Calculated properties

HF on clean amorphous InGaZnO4, intact molecule, surface coverage 0.86 nm^-2 by r2SCAN+rVV10 (remark: one small patch, and a learned potential made the glass; at best metastable, as a reacted form is lower in r2SCAN+rVV10) -> shortest bond from adsorbate F to surface Zn 2.32 Å, shortest F-H···O hydrogen bond length, from adsorbate H to acceptor O 1.31 Å, largest change in F-H bond length on adsorption 0.147 Å